Calculated properties

Li2BiPaO6 (space group R-3) was studied in r²SCAN, where its O quadrupolar coupling constant C<sub>Q</sub> (absolute value) equals 5.75 MHz and its highest nuclear quadrupole resonance frequency of oxygen equals 1.72 MHz. Within r²SCAN, MgCoSn<sub>4</sub> (space group P4/mmm) is found to have a Co quadrupolar coupling constant C<sub>Q</sub> (absolute value) of 0.940 MHz, a highest nuclear quadrupole resonance frequency of cobalt of 0.201 MHz, a principal component of the electric field gradient at the tin site of 14.0 ×10²¹ V/m² and a η<sub>Q</sub>(Sn) of 0.16. Within r²SCAN, TiNb (space group P4/nmm) is found to have a Nb quadrupolar coupling constant C<sub>Q</sub> (absolute value) of 16.6 MHz and a highest nuclear quadrupole resonance frequency of niobium of 2.71 MHz. Within r²SCAN, LiAg2ZnCl6 (space group P1) is found to have a Zn quadrupolar coupling constant C<sub>Q</sub> (absolute value) of 11.6 MHz and a highest nuclear quadrupole resonance frequency of zinc of 3.40 MHz. Within r2SCAN+rVV10, Ba<sub>2</sub>ZnBiSb (space group Cmc2<sub>1</sub>) is found to have a Bi quadrupolar coupling constant C<sub>Q</sub> (absolute value) of 413 MHz, a highest nuclear quadrupole resonance frequency of bismuth of 65.5 MHz, a principal component of the electric field gradient at the antimony site of -22.5 ×10²¹ V/m², a η<sub>Q</sub>(Sb) of 0.97, a Sb quadrupolar coupling constant C<sub>Q</sub> (absolute value) of 296 MHz and a highest nuclear quadrupole resonance frequency of antimony of 78.7 MHz. ZrTi<sub>2</sub>Ni<sub>6</sub> (space group P-1) was studied in r²SCAN, where its Ti quadrupolar coupling constant C<sub>Q</sub> (absolute value) equals 7.96 MHz and its highest nuclear quadrupole resonance frequency of titanium equals 1.54 MHz. Within r²SCAN, Hf<sub>2</sub>Cu<sub>2</sub>Be<sub>15</sub> (space group R-3m) is found to have a Cu quadrupolar coupling constant C<sub>Q</sub> (absolute value) of 15.7 MHz and a highest nuclear quadrupole resonance frequency of copper of 7.83 MHz. LaFe<sub>2</sub>AsN (space group Cmcm) was studied in r²SCAN, where its N quadrupolar coupling constant C<sub>Q</sub> (absolute value) equals 0.287 MHz and its highest nuclear quadrupole resonance frequency of nitrogen equals 0.253 MHz. KAsSeS (space group Cc) was studied in r2SCAN+rVV10, where its S quadrupolar coupling constant C<sub>Q</sub> (absolute value) equals 29.8 MHz and its highest nuclear quadrupole resonance frequency of sulfur equals 14.9 MHz. Within r2SCAN+rVV10, LiGeBr<sub>3</sub> (space group R3c) is found to have a Ge quadrupolar coupling constant C<sub>Q</sub> (absolute value) of 21.4 MHz, a highest nuclear quadrupole resonance frequency of germanium of 3.57 MHz, a principal component of the electric field gradient at the bromine site of 24.6 ×10²¹ V/m², a η<sub>Q</sub>(Br) of 0.44, a Br quadrupolar coupling constant C<sub>Q</sub> (absolute value) of 184 MHz and a highest nuclear quadrupole resonance frequency of bromine of 94.9 MHz. Ba<sub>2</sub>Zn<sub>2</sub>Ga<sub>3</sub> (space group C2/m) was studied in r²SCAN, where its Zn quadrupolar coupling constant C<sub>Q</sub> (absolute value) equals 15.8 MHz and its highest nuclear quadrupole resonance frequency of zinc equals 4.33 MHz. C<sub>5</sub>H<sub>4</sub>ClNO<sub>3</sub>S (space group P2<sub>1</sub>/c) was studied in r2SCAN+rVV10, where its S quadrupolar coupling constant C<sub>Q</sub> (absolute value) equals 4.45 MHz, its highest nuclear quadrupole resonance frequency of sulfur equals 2.32 MHz, its principal component of the electric field gradient at the chlorine site equals 36.1 ×10²¹ V/m², its η<sub>Q</sub>(Cl) equals 0.26, its Cl quadrupolar coupling constant C<sub>Q</sub> (absolute value) equals 71.3 MHz and its highest nuclear quadrupole resonance frequency of chlorine equals 36.1 MHz. ZrNbMn<sub>2</sub> (space group P4/mmm) was studied in r²SCAN, where its Nb quadrupolar coupling constant C<sub>Q</sub> (absolute value) equals 38.7 MHz, its highest nuclear quadrupole resonance frequency of niobium equals 6.46 MHz, its principal component of the electric field gradient at the manganese site equals -1.47 ×10²¹ V/m², its η<sub>Q</sub>(Mn) equals 0.00, its Mn quadrupolar coupling constant C<sub>Q</sub> (absolute value) equals 11.7 MHz and its highest nuclear quadrupole resonance frequency of manganese equals 3.51 MHz. ordered KI<sub>0.25</sub>Br<sub>0.5</sub>Cl<sub>0.25</sub> (space group Imma) was studied in r2SCAN+rVV10, where its Cl quadrupolar coupling constant C<sub>Q</sub> (absolute value) equals 1.51 MHz and its highest nuclear quadrupole resonance frequency of chlorine equals 0.765 MHz. Within r2SCAN+U, RbCeCu2F8 (space group I422) is found to have a Cu quadrupolar coupling constant C<sub>Q</sub> (absolute value) of 63.0 MHz, a highest nuclear quadrupole resonance frequency of copper of 31.5 MHz, a principal component of the electric field gradient at the fluorine site of 9.47 ×10²¹ V/m² and a η<sub>Q</sub>(F) of 0.27. Within r²SCAN, GdRuCu (space group Imma) is found to have a Ru quadrupolar coupling constant C<sub>Q</sub> (absolute value) of 50.6 MHz, a highest nuclear quadrupole resonance frequency of ruthenium of 15.2 MHz, a principal component of the electric field gradient at the copper site of -5.48 ×10²¹ V/m², a η<sub>Q</sub>(Cu) of 0.10, a Cu quadrupolar coupling constant C<sub>Q</sub> (absolute value) of 29.1 MHz and a highest nuclear quadrupole resonance frequency of copper of 14.6 MHz.